Calculated properties

1. SiMe2Cl2 adsorbed on Si(100)-(2×1), with one OH and one H on each dimer, and every OH on the same side of the row, coverage 0.85 per nm², intact: RPBE-D3//r²SCAN+rVV10 (remark: not checked against measurements) adsorption energy (negative if bound) -0.41 eV
2. substitutional defect Bi_Se in an unsupported 1T-PtSe2 sheet one monolayer thick: hybrid DFT (HSE06) (remark: such values missed their lab check) transition level above valence band (+1/0) 0.18 eV, transition level below conduction band (+1/0) 1.80 eV, transition level relative to the vacuum level (+1/0) -5.95 eV, transition level above valence band (0/-1) 0.91 eV, transition level below conduction band (0/-1) 1.07 eV, transition level relative to the vacuum level (0/-1) -5.22 eV
3. alpha-quartz SiO2 in P3221, N on O's site next to interstitial H, in its lowest form at each charge: DFT (r2SCAN) (remark: not checked against measurements) transition level above valence band (+1/0) 0.47 eV, pressure coefficient of the transition level's height above the valence band (+1/0) 22 meV/GPa, pressure coefficient of the transition level's depth below the conduction band (+1/0) 71 meV/GPa
4. a-Ga-Zn-O (cation ratio Ga:Zn = 5:1), Ga atom (neighbours O at 1.85, 1.87 and 1.89 Å; H at 1.54 Å; nearest metal Ga at 3.02 Å; 1.54 Å from the defect) at interstitial H (charge -1; as H on metal; nearest metals Ga at 1.5 Å, Ga at 1.8 Å, Ga at 3.0 Å, Ga at 3.1 Å and Ga at 3.2 Å): DFT (r2SCAN) (remark: not checked against measurements; a learned potential made the glass; usually not the lowest form at this charge; without the cell's charged background, about 0.2 eV higher per unit of positive charge; with the core hole its sign may differ) initial-state Ga 1s binding-energy shift (relative to its element's mean in the defect-free film) -0.04 eV, initial-state Ga 1s binding-energy shift (relative to the same atom without the defect) -0.23 eV
5. Zn2SiO4 (amorphous), reaction Zn-O + H2O → Zn-OH + H-O of one molecule with one Zn-O bond, one typical reaction site, bond length 1.9 Å, first shell of the attacked Zn: 4 O, of the leaving O: 1 Si and 2 Zn at 113° and 119° to the bond: r²SCAN+rVV10 (remark: a learned potential made the glass; other bonds change too; rough, as the saddle's unstable mode wasn't resolved; the attacked bond doesn't fully break; includes a lasting rearrangement of the glass; a higher saddle may lie on the way) zero-point correction to the transition-state energy (relative to the free gas and the empty glass) 0.10 eV
6. bare Cu(111) surface, reaction AlMe3 → AlMe2* + Me* (AlMe3 = trimethylaluminium) at a full inhibitor layer of acetic acid (bound by AcOH → C2H3O2* + ½ H2; 6.7 per nm²), A = 1.48 nm², P = 10 Pa: transition-state theory on r²SCAN+rVV10 (remark: not checked against measurements; from a constrained structure, not a true saddle; the inhibitors move aside, over an unknown barrier; with estimated vibrations) log10 of the net rate per site in s⁻¹, ignoring competing reactions (150 °C) 1.1, log10 of the net rate per site in s⁻¹, ignoring competing reactions (250 °C) 0.9, log10 of the net rate per site in s⁻¹, ignoring competing reactions (350 °C) 0.5
7. amorphous In-Ga-Zn-O (In:Ga:Zn = 2:2:1), In atom (bonded to 5 O at 2.04 to 2.43 Å), pristine structure from quench run 5: HSE06 on r²SCAN geometries (remark: such values missed their lab check, which had only other elements; a learned potential made the glass; the sign means little, as η is near 1) quadrupole coupling C_Q of ¹¹⁵In 246 MHz
8. β-N4Si3 in P63/m, Na_Si defect, q = -3, w/o free-carrier scattering, directional avg.: PBEsol (partly with r²SCAN force constants) + T-matrix and Boltzmann transport (remark: the same calculation in r2SCAN missed its lab check on dopants that give free carriers; the defect's scattering is probably a little low; rough, as it's largely extrapolated to long waves; this method makes the pure crystal's conductivity far too high) lattice thermal conductivity at 300 K (1e21 defects/cm³) 17.2 W/(m K)
9. one Sb atom on free-standing monolayer 1H-WSe2 with one W vacancy, where it lands from below: r²SCAN+rVV10 (remark: this method missed its lab check) height above the sheet's mid-plane -2.74 Å
10. polar orthorhombic HfO2 (space group Pca2_1) with 12.5% of the cations replaced by Sc and 12.5% by Ta, zero pressure, one Hf24Sc4Ta4O64 SQS: DFT (LDA) (remark: not checked against measurements) Hill bulk modulus 230 GPa, Hill shear modulus 117 GPa
11. the reaction CHCCCH* → 2 CHC* on Si-terminated IrSi(011) (axes b < a < c): r²SCAN+rVV10//rev-vdW-DF2 (remark: the same calculation in rev-vdW-DF2 missed its lab check; the barrier may be too low, as DFT didn't follow the whole path) activation barrier from the adsorbed reactant 1.82 eV, energy of the transition state relative to the gas-phase reactant -1.68 eV
12. the gas-phase dissociation AlCl2(OMe) → AlCl2 + OCH3: ωB97M-V//ωB97X-D3(BJ) (remark: not checked against measurements) bond dissociation energy at 0 K 4.84 eV
13. hexagonal Al0.67Sc0.33N (layered, basal planes fixed flat) with site occupancies of 8.33% Mg (cation) and 8.33% O (anion), zero pressure, one Al28Sc16Mg4N44O4 SQS: HSE06 on r²SCAN+rVV10 geometries (remark: not checked against measurements) energy relative to the wurtzite phase 65.8 meV per formula unit
14. fluorinated (10-10)-oriented wurtzite ZnO, fluorine areal density 11.9×10¹⁴ cm⁻², ligand transfer F* + SiCl(CH3)3 → Cl* + SiF(CH3)3, which hands Cl to a top Zn atom (originally bonded to 4 F and 1 O), A = 1.34 nm² per surface cell: ωB97M-V//r²SCAN+rVV10 (remark: r2SCAN+rVV10 missed its lab check on barriers; the surface is metastable, as it has a lower form) activation barrier (from the adsorbed state) 0.65 eV, transition-state energy (relative to the separated reactants) -0.04 eV, reverse barrier (from the adsorbed products) 1.12 eV, overall barrier (largest rise from any state to a later one, desorption included) 0.65 eV
15. monoclinic HfO2 in P21/c, C on O's site, threefold O site, charge +4, C relaxed off the site, like an interstitial beside a vacancy, no free-carrier scattering, averaged over directions: PBEsol (partly with r²SCAN force constants) + T-matrix and Boltzmann transport (remark: the same calculation in r2SCAN missed its lab check on dopants that give free carriers; the defect's scattering is probably a little low; the host's anharmonic force constants fit less well than usual) lattice thermal conductivity at 300 K (1e17 defects/cm³) 13.1 W/(m K), lattice thermal conductivity at 300 K (1e18 defects/cm³) 13.0 W/(m K), lattice thermal conductivity at 300 K (1e19 defects/cm³) 12.3 W/(m K), lattice thermal conductivity at 300 K (1e20 defects/cm³) 8.86 W/(m K), lattice thermal conductivity at 300 K (1e21 defects/cm³) 4.04 W/(m K)
16. electron-induced breakup of a free SnOBr2 molecule into structurally rearranged SnOBr⁺, a neutral bromine atom and 2 outgoing electrons: r²SCAN-D4//ωB97X-D3(BJ) (remark: not checked against measurements) thermochemical threshold energy at 0 K 10.87 eV
17. H-covered Si(001)-2×1, reaction H* + H* → H2(g) (recombinative desorption) at the two atoms of one dimer (Ge-H and Ge-H), 2.36 nm² cell: ωB97M-V//r²SCAN+rVV10 with a CCSD(T) cluster correction (remark: r2SCAN+rVV10 missed its lab check on barriers) activation barrier 2.55 eV, reverse barrier (from the adsorbed products) 1.01 eV
18. Ru(0001) with one hcp-bound O atom per four top-layer Ru atoms (2×2 periodicity), surface Ru atom (bonded to 9 Ru, and to Cl of the adsorbate; 1.2 Å below the adsorbate-free surface's top heavy atom; one of 4 alike) beside reacted Si2Cl6 (split into Cl4Si2 (on O and Ru) and 2 × Cl (on Ru)), surface coverage 0.99 nm⁻²: r²SCAN ΔSCF on r²SCAN+rVV10 geometries (remark: its lab check passed, but had no case like this; other products may be lower) core-level Ru 3d5/2 binding energy (from the Fermi level, calibrated to one measured line) 279.65 eV, core-level Ru 3d5/2 binding-energy shift (relative to the substrate's own line) -0.35 eV, initial-state part of the Ru 3d5/2 shift (relative to the substrate's own line) -0.30 eV, final-state (screening) part of the Ru 3d5/2 shift (relative to the substrate's own line) -0.05 eV
19. LiI + LiI fragmentation channel of gas-phase (LiI)2: B2GP-PLYP-D3(BJ)//ωB97X-D3(BJ) (remark: not checked against measurements) bond dissociation energy at 0 K 2.02 eV
20. RhO(EtCp) adsorbed on Rh(111): RPBE//rev-vdW-DF2 (remark: the same calculation in rev-vdW-DF2 missed its lab check) formation energy (against Rh(s), CH4(g), H2O(g) and H2(g)) 8.72 eV
21. MoCl_ads → Mo_ads + Cl_ads on tetragonal-phase MoSi2(112), Si-terminated: r²SCAN+rVV10//rev-vdW-DF2 (remark: this method puts whole depositions too far uphill) reaction energy (each species adsorbed separately) 0.63 eV
22. underdense amorphous InGaZnO4 of density 5.53 g/cm³, Zn atom (bonded to 4 O; 2.54 Å from the defect) at interstitial H (charge -1; as a hydroxyl; nearest metals Zn at 2.5 Å, Zn at 2.5 Å, Zn at 2.7 Å, Zn at 3.2 Å and Zn at 3.6 Å): DFT (r2SCAN) (remark: not checked against measurements; a learned potential made the glass; it may ionize in a larger cell; metals trap two of the electrons, and in HSE06 such forms are almost never as stable as charge +1; includes a lasting rearrangement of the glass; without the cell's charged background, about 0.2 eV higher per unit of positive charge; with the core hole its sign may differ) initial-state Zn 1s binding-energy shift (relative to its element's mean in the defect-free film) -0.18 eV, initial-state Zn 1s binding-energy shift (relative to the same atom without the defect) -0.17 eV
23. adsorbed layer of CH3 on Si-terminated NbSi2(10-12), lateral cell area: 1.53 nm²: rev-vdW-DF2 (remark: not checked against measurements; the surface itself rearranges) mean adsorption energy per adsorbate (negative if bound) (6.5 per nm²) -2.39 eV, mean adsorption energy per adsorbate (negative if bound) (7.8 per nm²) -2.25 eV, mean adsorption energy per adsorbate (negative if bound) (9.1 per nm²) -2.11 eV
24. β-ZrF4(100) surface, reaction Zr* + 4 F* + 4 SiCl4(g) → Zr vacancy + ZrCl4(g) + 4 SiFCl3(g) at a top Zr atom (originally bonded to 6 F), A = 1.54 nm² per surface cell: RPBE//r²SCAN+rVV10 (remark: r2SCAN+rVV10 missed its lab check on which materials etch) overall reaction energy per atom removed -0.23 eV
25. C_B defect in a freestanding h-BN monolayer: rev-vdW-DF2 (remark: not checked against measurements) formation energy when neutral (from graphite and α-B) 4.31 eV
26. surface reaction H2(ads) + F(ads) → HF(ads) + H(ads) on Mo(110) bearing 10.7 preadsorbed F per nm², lateral cell area: 1.12 nm²: rev-vdW-DF2 (remark: this method missed its lab check on clean surfaces' barriers; an adsorbed state may be short-lived; the layer rearranges into a higher form than its reference, and a lower one may exist; the layer has a lower arrangement that the search missed) activation barrier from the separately adsorbed reactants 1.05 eV
27. gaseous Mn(CO)4: PBE0-D3(BJ) (remark: a ground state's spin is unsure) Mn-C distance (centre to ligand) 1.845 Å, intrinsic atomic orbital charge on the central Mn 0.38 e, Bader charge on the central Mn 0.91 e
28. amorphous SiN:H containing 20 at.% hydrogen (modeled as Si44N62H26), one He atom, guest in the most stable position of one cell, its centre 2.25 Å from the nearest atom of the empty glass, nearest guest–host pair He–H at 2.29 Å: rev-vdW-DF2 on r²SCAN+rVV10 geometries (remark: not checked against measurements; the glass is a bond-switching model) solution energy (from the free gas, negative if bound) 0.02 eV
29. F-terminated bixbyite In2O3(111) (3.4 F nm⁻²), ligand transfer F* + SiHCl(CH3)2 → H* + SiFCl(CH3)2, which hands H to a top In atom (originally bonded to 3 O and 3 F), A = 1.78 nm² per surface cell: transition-state theory on RPBE//r²SCAN+rVV10 (remark: r2SCAN+rVV10 missed its lab check on barriers) log10 of the rate of crossing the barrier in s⁻¹ (from the gas at 1 Torr, per free site, 150 °C) -17.6, log10 of the rate of crossing the barrier in s⁻¹ (from the gas at 1 Torr, per free site, 250 °C) -14.2, log10 of the rate of crossing the barrier in s⁻¹ (from the gas at 1 Torr, per free site, 350 °C) -11.8
30. cubic AsGa, V_As-C_As associate, charge +2, atom: As with 4 Ga at 2.39 to 2.50 Å, 4.0 Å from the defect: HSE06 ΔSCF on r²SCAN geometries (remark: such values missed their lab check; one k-point can split like atoms by about 0.3 eV) core-level As 3d binding-energy shift (relative to the perfect crystal) 0.60 eV
31. CoSi2 in Fm-3m, Pt_Co defect: LAK + defect scattering theory (remark: not checked against measurements) residual resistivity in the dilute limit 2.86 μΩ cm per at.%
32. TaSi2 in P6222, Mn on Ta's site, rich limits set by the pure elements or spontaneous vacancies, ignoring other compounds: DFT (r2SCAN) (remark: not checked against measurements) solution energy (Ta-rich, Mn from bulk Mn) 1.54 eV, solution energy (Si-rich, Mn from bulk Mn) 0.17 eV